WC gives CsMn<sub>2</sub>P<sub>2</sub> (space group I4/mmm) (without spin polarization) (remark: doubtful: it includes the strain energy of another functional's geometry) a total energy relative to the ferromagnetically initialized calculation of 223.8 meV per Mn atom.
LDA predicts that C14 ZrMn<sub>2</sub> (space group P6<sub>3</sub>/mmc) (without spin polarization) (remark: doubtful: it includes the strain energy of another functional's geometry) has a total energy relative to the ferromagnetically initialized calculation of -3.76 meV per Mn atom.
PBE gives calcite-type MnCO₃ (no spin) a total energy relative to the ferromagnetically initialized calculation of 1986 meV per Mn atom.
WC predicts that Mn<sub>2</sub>Sb (space group P4/nmm) (↑↓↑↓ spin stacking of (110) planes) (remark: doubtful: it includes the strain energy of another functional's geometry) has a total energy relative to the ferromagnetically initialized calculation of -145.9 meV per Mn atom.
rSCAN gives Mn<sub>2</sub>Al<sub>2</sub>PbSi (space group P4mm) (without spin polarization) (remark: doubtful: it includes the strain energy of another functional's geometry) a total energy relative to the ferromagnetically initialized calculation of 450.2 meV per Mn atom.
PBE+U gives Li2MnF6 (space group P-31c) (spins alternating (0001) planes) (remark: doubtful: it includes the strain energy of another functional's geometry) a total energy relative to the ferromagnetically initialized calculation of 0.85 meV per Mn atom.
PBEsol gives HfFe6Ge6-type LuMn<sub>6</sub>Sn<sub>6</sub> (without spin polarization) (remark: doubtful: it includes the strain energy of another functional's geometry) a total energy relative to the ferromagnetically initialized calculation of 448.1 meV per Mn atom.
SCAN gives MnSe<sub>2</sub> (space group Pa-3) (without spin polarization) a total energy relative to the ferromagnetically initialized calculation of 1138 meV per Mn atom.